Simulation summary

formula  space group  system  theory  result
ordered Mg$_{0.8}$Zn$_{0.2}$O  I4/m  -  HSE06  calculated E$_{g}$ (direct) 5.80 eV
Pt2Mo-type Ni$_{2}$Mo  -  -  r²SCAN+rVV10  elongation of the equilibrium crystal habit 1.01; flatness of the Wulff construction 1.078; surface area fraction of the dominant form on the equilibrium crystal shape 34 %; Wulff-averaged surface energy 3.12 J m⁻²; formation energy E$_{f}$ of 5 nm NPs 0.249 eV/atom; Wadell sphericity of the Wulff polyhedron 0.95
NbCuO$_{3}$  R3c  -  r²SCAN+U  G-modulus 42 GPa; Young's modulus (Y) 115 GPa
KFeCl4  Pnna  -  r²SCAN+U+rVV10  maximum magnetic moment on an individual atom 3.91 Bohr magnetons; magnetic polarization J 0.00 T; energy by which FM order is favored over the best competing order -4 meV per magnetic atom
Ca2Bi2O5  P-1  interstitial Ag  the study of a defect (r²SCAN, against HSE06's band edges)  energy of formation of the defect with the Fermi energy at the gap centre, in the growth limit that favours it 1.94 eV; midgap interstitial formation energy E$_{form}$ relative to the elemental phase 1.94 eV
Ba$_{2}$SbI  R$\bar{3}$m  -  r²SCAN+rVV10  V/N 45 Å3/atom
In$_{24}$NiAs$_{7}$Se$_{48}$  P1  -  r²SCAN+rVV10  formation energy from the elements -0.5 eV/atom
V$_{3}$AsTe$_{3}$  P6$_{3}$/m  double counting: following, kelvin: 600  r²SCAN+DMFT at 600 K  magnetic-ion contribution to the states at the poorer edge of the DMFT gap (0 if there is no gap or a wide band sets it) 0.00 %
Sc4TeS2  Cmcm  (130) surface  PBEsol  work function 3.1 eV
BaCa7F16  Fm-3m  -  r2SCAN  G-modulus 38 GPa; Young's modulus (Y) 100 GPa
Hf$_{4}$SiN$_{3}$  P6$_{3}$/mmc  F$_\text{i}$  r2SCAN  volume change on inserting one F atom 9.6 Å^3; net cell magnetic moment change ΔM for one added F atom 0.00 Bohr magnetons
Nb$_{5}$Ba$_{2}$O$_{9}$ (001)  P4/mmm  -  RPBE  RPBE molecular adsorption energy of NH$_{3}$ -0.49 eV